First-principles data

SrIn$_3$ (P6$_3$/mmc), structure optimized with r2SCAN by LAK → ballistic-limit conductance per cross-sectional area, current crossing the (0001) plane 0.635 ×10¹⁵ S/m², ballistic-limit conductance per cross-sectional area, current crossing the (10$\bar{1}$0) plane 0.437 ×10¹⁵ S/m², ballistic-limit conductance per cross-sectional area, current crossing the (11$\bar{2}$0) plane 0.453 ×10¹⁵ S/m², ballistic-limit conductance per cross-sectional area, current crossing the (10$\bar{1}$1) plane 0.594 ×10¹⁵ S/m²
the reaction SiH2N(CH3)2* → SiHN(CH3)2* + H* on Ru/Si-terminated CsCl-type RuSi(110) by optB88-vdW//rev-vdW-DF2 (remark: not checked against measurements) → reaction energy with each species adsorbed separately 0.16 eV
wurtzite GaN with 8.33% Mg and 8.33% Zr on the cation sublattice, zero stress, single Ga$_{40}$Mg$_4$Zr$_4$N$_{48}$ SQS, monodomain state by r2SCAN+rVV10 (remark: not checked against measurements) → C11 320 GPa, C12 136 GPa, C13 107 GPa, C33 322 GPa, C44 85 GPa
(Ca, Ti)-codoped GaN in the rocksalt structure (25% and 25% of cation sites, respectively), no applied stress, one SQS realization with cell contents Ga$_{24}$Ca$_{12}$Ti$_{12}$N$_{48}$ by LDA (remark: the same calculation in r2SCAN+rVV10 missed its lab check) → energy referenced to the wurtzite polymorph 200.8 meV per formula unit
amorphous InGaZnO$_4$ quenched at 3 K/ps, Zn atom (bonded to 4 O; 3.93 Å from the defect) at an O vacancy holding two H (charge +2; as one H on metal and a hydroxyl; the missing O was bonded to 3 In and 1 Zn; nearest metals In at 2.1 Å, In at 2.1 Å, In at 2.6 Å, Zn at 2.7 Å and Ga at 3.2 Å) by LAK on r2SCAN geometries (remark: such values missed their lab check; a learned potential made the glass; the sign means little, as η is near 1) → ⁶⁷Zn quadrupolar coupling constant C_Q -21.4 MHz
aqueous Ge-H bond hydrolysis in Ge(GeH$_3$)$_3$-H (a Ge model cluster), direct mechanism in pure water, no adduct, 3 extra explicit H2O by PBE0-D3(BJ)/SMD//B3LYP-D4 (remark: this method missed its lab check; ωB97M-V's barriers for Ge and SiGe are far above those from measured etch rates) → Gibbs free energy barrier at 25 °C (largest rise from the reactants or any preceding minimum) 188.5 kJ/mol, log10 of the reaction rate per bond in 1/s from the Eyring equation for pure water at 25 °C -20.2
a-SiO$_2$ with 4.1 surface OH sites per nm², band of the O-H stretch of hydrogen-bonded OH bonded to Si (the 3rd highest in wavenumber of 3 such; one mode per cell) at the reacting site before the step O-H* + HfCl4 → O-HfCl3* + HCl, cell area 1.5 nm² by PBEsol (remark: such values missed their lab check in r2SCAN+rVV10; one small patch, and a learned potential made the glass) → wave number (harmonic) 3269 1/cm
wurtzite GaN (P63mc), Al on Ga's site next to interstitial N, charge +2, spin 1/2, about C1 symmetry, nucleus: Ga with 4 N at 1.92 to 1.97 Å, 5.36 Å from the atom with the most spin by HSE06 → ⁶⁹Ga quadrupolar coupling constant C$_Q$ -9.54 MHz, η$_Q$ 0.88, site spin magnetisation (Voronoi-cell integration) 0.002 electrons, N$_p$↑ − N$_p$↓ in the atom's PAW sphere 0.001 electrons, d-orbital spin population in the atom's PAW sphere 0.001 electrons
VN (P$\bar{6}$m2), cobalt diffusion via vacancies, substitutional on the N site, paired with V_N by r²SCAN (remark: not checked against measurements; an upper bound; a lower path may be missing; activation energies built on it missed their lab check) → migration barrier within the (001) plane 3.62 eV, highest saddle-point energy for solute jumps, relative to the most stable solute–vacancy pair 1.65 eV
gas-phase dissociative ionization e⁻ + SiMe3(NiPr2) → SiMe3 + NiPr2⁺ (rearranged) + 2 e⁻ by PBE0-D3(BJ)//ωB97X-D3(BJ) (remark: not checked against measurements) → 0 K thermochemical threshold energy 8.87 eV
α-AlF$_3$ (11$\bar{2}$0), reaction Al* + 3 F* + pyridine(g) → Al vacancy + AlF3(py)(g) (py = pyridine) at a top Al atom (originally bonded to 5 F), 1.39 nm² surface cell by r2SCAN+rVV10 (remark: not checked against measurements) → net reaction energy per atom removed 2.27 eV
hydroxyl-covered α-Al$_2$O$_3$(0001) surface bearing 15.3 bridging OH groups nm⁻², reaction O-H* + O-Mg(C5H5)* → (O)2Mg* + CpH (later ligand exchange; following O-H* + MgCp2 → O-Mg(C5H5)* + CpH; the grafted Mg is bonded to one O and two OH of the surface), 1.37 nm² surface cell by r2SCAN+rVV10 → ZPE correction to E$_a$ -0.10 eV, zero-point correction to ΔE$_{rxn}$, to the separated products -0.04 eV
β-Si3N4(0001) with 6.0 NH2 and 6.0 NH per nm², N atom (in CH5InN; bonded to 2 H and In; accepting 2 H bonds from N) of the adsorbed product of the step N-InMe2* + NH3 → N-InMe(NH2)* + CH4 (earlier: InMe3 binds at N-H and loses Me as CH4), coverage 0.67 per nm² by PBEsol ΔSCF on r2SCAN+rVV10 geometries (remark: its lab check passed, but had no case like this; the product may have lower forms) → N 1s core ionization energy (relative to the vacuum level of the surface with no adsorbate, calibrated using one experimental peak) 401.73 eV, N 1s BE shift from the substrate signal 1.17 eV
the reaction CHCCH* → CHC* + CH* on Rh(111) by rev-vdW-DF2 (remark: this method missed its lab check) → activation energy from the adsorbed reactant 1.24 eV
AlN, pair made of carbon substituting for nitrogen and boron substituting for aluminum, global-minimum configuration found for each charge state by r²SCAN (remark: not checked against measurements) → relaxation volume ΔV$_{rel}$ of the +2 charge state, Fermi energy at the valence band edge -0.2 Å^3, V$_{rel}$ (q = +2, E$_F$ = CBM) 13.2 Å^3, dE_f/dε_∥ ((001) biaxial strain, tension positive, charge state +2, E$_F$ = E$_{VBM}$) 275 meV/%, dE_f/dε for uniaxial stress ∥ [100] (ε > 0 in tension, q = +2, E$_F$ = E$_{VBM}$, min. over orientations) 67 meV/%, formation energy change per unit tensile strain under [100] uniaxial stress, highest value over orientations, q = +2, E$_F$ at the valence band maximum 161 meV/%
gas-phase dissociative electron attachment e⁻ + Ta(NtBu)(NEt2)2 → Ta(NtBu)(NEt2) + NEt2⁻ by B2GP-PLYP-D3(BJ)//ωB97X-D3(BJ) (remark: not checked against measurements) → 0 K thermochemical threshold energy 3.32 eV